DFT (r2SCAN) gives tetragonal Ca9Ru2O9 (I4/mmm) a shear modulus μ of 81 GPa and a modulus of elasticity of 199 GPa.
DFT (r2SCAN) gives cubic CoTi7N8 (Fm-3m) a shear modulus μ of 189 GPa and a modulus of elasticity of 464 GPa.
r2SCAN+rVV10 predicts that Ga4Ge9P10Te3 (Pm-3) has a shear modulus μ of 44 GPa and a modulus of elasticity of 112 GPa.
DFT (r2SCAN) predicts that AgNbO3 (Pbcm) has a shear modulus μ of 49 GPa and a modulus of elasticity of 133 GPa.